Calculated properties

HSE06 hybrid DFT predicts that Si DB with Si_2O backbonding near the Al$_{2}$O$_{3}$/Si(001) interface (0.6 Å into the Si from interface 1, the upper (001) face of Si against Al2O3, total charge 0, reaction: among the atoms of Si-H + HCl, a step that breaks Si-H and O-H and forms Si-Cl, Al-O and H-H) (remark: one path at one site in one model; the products have a lower arrangement; not checked against measurements) has an energy of the final state relative to the neutral passivated site alone and HCl in the gas of 0.75 eV.